Calculated properties

1. reduced-density amorphous InGaZnO4 (ρ = 5.53 g cm⁻³), O atom (of a hydroxyl; neighbours Zn at 1.96 Å (which has 5 O), Ga at 2.10 Å (5 O), Zn at 2.40 Å (5 O); H at 0.973 Å; 0.97 Å from the defect) at interstitial H (charge +1; as a hydroxyl; nearest metals Zn at 2.4 Å, Ga at 2.7 Å, Zn at 2.8 Å, Ga at 2.8 Å and Zn at 2.9 Å), convolved with a 1 eV broadening function, energies calibrated on the observed peak of ZnO: r2SCAN with a full core hole (remark: not checked against measurements; a learned potential made the glass) peak cross-section of the O K-edge absorption (1st of 3 peaks) 1.33 Mb, peak cross-section of the O K-edge absorption (2nd of 3 peaks) 0.99 Mb, peak cross-section of the O K-edge absorption (3rd of 3 peaks) 0.64 Mb
2. amorphous In-Zn oxide (In:Zn = 1:2), O atom (neighbours Zn at 1.96 Å (which has 4 O), Zn at 2.00 Å (4 O), Zn at 2.12 Å (5 O), In at 2.23 Å (6 O)), defect-free, quenched sample 4, 1 eV broadening, energy scale calibrated to ZnO's measured peak: r2SCAN with half a core hole (remark: not checked against measurements; a learned potential made the glass) peak cross-section of the O K-edge absorption (1st of 2 peaks) 1.22 Mb, peak cross-section of the O K-edge absorption (2nd of 2 peaks) 0.95 Mb